First-principles data

## V_Ga-H complex near the interface of Al2O3 on As-terminated In0.5Ga0.5As(001), at a depth of 5.4 Å in In0.5Ga0.5As, measured from interface 1 between its upper As-terminated (001) face and Al2O3
HSE06 results
remark: one site in one model; includes a wider rearrangement of the stack; this method missed its lab check
E_t − E_v (+2/0), In0.5Ga0.5As: 0.16 eV
E_t − E_v (0/-2), In0.5Ga0.5As: 0.27 eV